According to r2SCAN, a neutral N interstitial in cubic Laves phase YbIr2 (Ir-rich case, periodic cell with 24 atoms) has a formation energy of 0.6 eV.
According to HSE06, Co7Ge2Si2 (space group P3m1) has an average DOS within approximately ±0.4 eV of the Fermi level of 0.263 states/eV per atom, a near-EF spin polarization of -28.79 % and a maximum site-projected spin moment of 1.972 μ_B.
At the AM05 level, a neutral N interstitial in NbVB (space group I4/mmm) (vs. pure elements, 30 atoms/cell) (remark: doubtful: it includes the strain energy of another functional's geometry) shows a formation energy of 0.3 eV.
According to r2SCAN+D3(BJ)-ATM, a neutral Ir antisite on the Ge site in CaIr2SiGe (space group P4/nmm) (periodic cell with 30 atoms) has an average DOS within approximately ±0.4 eV of the Fermi level of 0.384 states/eV per atom.
According to r2SCAN, Sr-site Rb in strontium tin oxide (SrSnO3) (space group Imma) (site fraction 1/6) has a substitutional energy of 5.3 eV.
At the r2SCAN+SOC level, Bi-site Mg (3-fold site) in Bi4As3 (space group R-3m) (site fraction 1/16) (remark: doubtful) shows an average DOS within approximately ±0.4 eV of the Fermi level of 0.458 states/eV per atom.
According to HSE06, Sc4RhPd2Ag (space group R-3m) has an average DOS within approximately ±0.2 eV of the Fermi level of 0.455 states/eV per atom.
According to PBEsol, a neutral Ta vacancy (next to 4 Ta and 4 Ti) in TiTa3 (space group P4/mmm) (periodic cell with 32 atoms) has an average DOS within approximately ±0.4 eV of the Fermi level of 1.426 states/eV per atom.
According to PBEsol, a neutral La antisite on the Pd site in La3Pd (space group Cmcm) (periodic cell with 24 atoms) has an average DOS within approximately ±0.4 eV of the Fermi level of 1.268 states/eV per atom.
At the HISS level, WC-type molybdenum mononitride (space group P-6m2) shows an average DOS within approximately ±0.4 eV of the Fermi level of 0.430 states/eV per atom.
At the PBEsol level, a (11-20)-oriented alpha-Zr2N2S surface (7.2 Å thick) shows an E_vac − E_VBM of 4.3 eV.
According to LDA, a (010)-oriented YAsS surface (space group Pnma) (5.7 Å thick) (remark: doubtful: it includes the strain energy of another functional's geometry) has a γ_surf of 1.6 J/m2.